Simulation summary

With r2SCAN, we obtain for Al<sub>3</sub>La<sub>2</sub>Zn<sub>5</sub> [No. 72] an average volume per atom of 19.8 Å3/atom.

With r2SCAN, we obtain for FeNi<sub>3</sub>P<sub>4</sub>Y<sub>2</sub> [No. 115] a shortest Ni–P bond length of 2.25 angstrom, a shortest Fe–P bond length of 2.32 angstrom and a shortest Y–P bond length of 2.97 angstrom.